crystal, symmetry, case, method, "migration barrier for interstitial Cu⁺ along the easiest path, by a learned potential [eV]"
orthorhombic bismuth oxide, Cmcm, "ion: Cu, by: interstitial, charge: 1, directions: 1", a learned potential (on structures that it relaxed and DFT didn't), 0.31